With r2SCAN on r2SCAN+rVV10 geometries, we obtain for an F atom (bonded to 2 W of the surface; one of 2 alike) of reacted CF3 (split into CF (on W) and 2 × F (on W)) on bare W(110) (coverage 0.88 per nm²) (remark: other products may be lower) a Bader charge of F (ground state) of -0.72 e, a Bader charge of F (with the core hole, counting its charge) of -0.06 e and an adsorbate's gain of Bader electrons with the core hole (which overstates the charge transfer) of 0.39. Calculations on an O atom (bonded to 2 Ga and 1 Zn; 3.97 Å from the defect) at an O vacancy holding two H (charge 0; as two H on metals; the missing O was bonded to 3 Ga; nearest metals Ga at 1.7 Å, Ga at 1.9 Å, Ga at 2.0 Å, Ga at 3.2 Å and Zn at 3.2 Å) in amorphous Ga-Zn oxide (Ga:Zn = 5:1) with LAK on r2SCAN geometries (remark: such values missed their lab check; a learned potential made the glass; includes a lasting rearrangement of the glass) yield a quadrupole coupling C_Q of ¹⁷O of 4.63 MHz. Calculations on the platinum-hydrogen pair (Pt<sub>Si</sub>–H<sub>i</sub>) in diamond cubic Si (energetically preferred configuration in each charge state) with HSE06 yield a lowest principal value of the elastic dipole (positive if it expands the crystal) (charge 0) of -5.9 eV, a middle principal value of the elastic dipole (positive if it expands the crystal) (charge 0) of 3.5 eV and a highest principal value of the elastic dipole (positive if it expands the crystal) (charge 0) of 4.5 eV. With ωB97M-V//ωB97X-D3(BJ), we obtain for an intermediate of the gas-phase ligand exchange Rh(Me-amd)(CO)2 + AlCl3 → RhCl(CO)2 + Al(Me-amd)Cl2 (singlet, with both the old and the new bonds; Me-amd: N,N'-dimethylacetamidinate) (remark: not checked against measurements) an enthalpy at 298 K relative to the separated reactants of -186.6 kJ/mol.